Computed values

amorphous InGaZnO4 (cooled at 270 K/ps), O atom (neighbours Ga at 1.96 Å (which has 4 O), Zn at 2.04 Å (4 O), Zn at 2.05 Å (4 O), In at 2.12 Å (5 O); 2.32 Å from the defect) at an O vacancy (charge +2; the missing O was bonded to 2 In and 1 Zn; nearest metals Zn at 2.0 Å, In at 2.5 Å, In at 2.6 Å, Zn at 2.8 Å and Zn at 3.0 Å) / LAK with a full core hole on r²SCAN geometries (remark: such values missed their lab check; a learned potential made the glass; includes a lasting rearrangement of the glass) / O K-edge absorption onset shift relative to the same atom without the defect 0.00 eV / O K-edge XAS centroid shift vs. the same atom in the defect-free structure -0.35 eV